MgMnAu14 [P4/mmm], neutral Mg-on-Au antisite (site 2 of 5), 32-atom cell; hybrid DFT (HSE06); total spin moment per cell: 9.322 μ_B; largest atomic spin magnetic moment: 4.608 μ_B
Rh$_{2}$Pt [I4/mmm, no. 139]; v2-sregTM; near-Fermi-level density of states (DOS, window half-width ≈ 0.2 eV): 1.559 states/eV per atom; average electron speed at the Fermi level: 4.276 10⁵ m/s
CsSiTe$_{3}$ [Cc, no. 9], substitutional bismuth on the silicon site (Bi$_\text{Si}$) (site 1 of 2), 1 out of 8; DFT (r2SCAN); substitution energy: 1.03 eV
Sr2Ni2Sb2N [P-1]; WC; near-Fermi-level density of states (DOS, window half-width ≈ 0.4 eV): 0.588 states/eV per atom
Ca$_{2}$Al$_{3}$(100) surface [Fdd2, no. 43], 7.6 Å thick; DFT (LDA); WF: 3.24 eV
Sr2PdCu4Sb3 [P-4m2], neutral Ar interstitial, 30-atom cell; DFT-PBEsol; near-Fermi-level density of states (DOS, window half-width ≈ 0.4 eV): 0.288 states/eV per atom
V4N3 [I4/mmm]; hybrid DFT (HSE06); near-Fermi-level density of states (DOS, window half-width ≈ 0.2 eV): 0.380 states/eV per atom
Ti$_{5}$Ru$_{6}$Al [Immm, no. 71], neutral ruthenium vacancy defect (Vac$_\text{Ru}$) (next to 1 Al and 7 Ti), 24-atom supercell, elemental reference states; DFT-PBEsol; defect formation enthalpy ΔH$_{f}$: 3.05 eV
LaY$_{4}$Al$_{5}$ [P4/mmm, no. 123]; PET-OMat-S (machine-learned potential); minimum optical phonon frequency ω$_{min}$ at the Γ point (imaginary modes negative): 62.52 cm-1
Ti$_{4}$SiGeW$_{2}$C$_{8}$ [Cm, no. 8]; DFT-PBEsol; formation energy: 0.10 eV per atom
TiAgCuAl [F-43m, no. 216]; DFT-PBEsol; near-Fermi-level density of states (DOS, window half-width ≈ 0.4 eV): 0.578 states/eV per atom
In5AlAs2P2Sb2 [Pm]; SG4; mixing enthalpy with respect to Pm In$_{5}$AlP$_{4}$Sb$_{2}$ and Pm In$_{5}$AlAs$_{4}$Sb$_{2}$: 2.296 meV/atom
WMo$_{14}$Al [P4/mmm, no. 123], neutral molybdenum vacancy defect (Vac$_\text{Mo}$) (site 2 of 5), 32-atom supercell, elemental reference states; DFT (r2SCAN); defect formation enthalpy ΔH$_{f}$: 3.56 eV
HgPb2Br4 [C2/m], (001) surface, 14.4 Å film; SOGGA; CBM depth below vacuum: 4.21 eV
LuLi$_{3}$Ag$_{2}$ [C2/m, no. 12]; DFT-PBEsol; near-Fermi-level density of states (DOS, window half-width ≈ 0.4 eV): 0.526 states/eV per atom; arithmetic mean of the Voigt and Reuss shear moduli: 15.21 GPa; polycrystalline Young's modulus (Hill): 40.62 GPa; highest zone-center phonon frequency of the computed cell: 343.6 cm-1; ν$_{H}$: 0.335; polycrystalline longitudinal sound velocity: 3.160 km/s
Ba$_{4}$Sr$_{2}$Ca$_{3}$(100) surface [C2/m, no. 12], 9.4 Å thick; optB88-vdW (remark: doubtful); near-Fermi-level density of states (DOS, window half-width ≈ 0.2 eV): 1.530 states/eV per atom
AgZnTe$_{2}$(110) surface [I-42d, no. 122], 4.4 Å thick; PBEsol+D3; near-Fermi-level density of states (DOS, window half-width ≈ 0.2 eV): 1.085 states/eV per atom
InAl$_{4}$N$_{5}$ [I-4, no. 82]; PBEsol+D3 (remark: doubtful: it includes the strain energy of another functional's geometry); formation energy: -1.37 eV per atom
WMo3S2Se6 [Pm]; r²SCAN+rVV10; lattice parameter a: 5.659 angstrom; b-axis length: 3.270 angstrom; lattice parameter c: 13.00 angstrom
cadmium monoxide [P6$_{3}$mc, no. 186], neutral interstitial cadmium (Cd$_\text{i}$), 32-atom simulation cell, O-rich chemical potentials; DFT (LDA) (remark: doubtful: it includes the strain energy of another functional's geometry); defect formation enthalpy ΔH$_{f}$: 3.69 eV
PdAgTl$_{2}$Cl$_{6}$ [Fm-3m, no. 225], substitutional zinc on the thallium site (Zn$_\text{Tl}$), 1 out of 8; DFT (r2SCAN); lattice parameter a: 9.991 angstrom; average nearest-neighbor distance at the 12-coordinate dopant site: 3.500 angstrom; relative variation of the volume per atom: -0.573 %
Fe$_{3}$Co$_{3}$Ga$_{2}$ [Pmmm, no. 47]; PBEsol+DMFT; largest persistent d-electron local moment in the paramagnet: 2.464 μ_B; max. instantaneous d moment: 2.700 μ_B
BaMgGaSn$_{2}$(100) surface [I-4m2, no. 119], 9.4 Å thick; DFT (r2SCAN); WF: 3.21 eV
Mg$_{3}$Y$_{3}$RhCuZn [P3, no. 143], substitutional lanthanum on the yttrium site (La$_\text{Y}$), 1 out of 9; BEEF-vdW; near-Fermi-level density of states (DOS, window half-width ≈ 0.4 eV): 0.783 states/eV per atom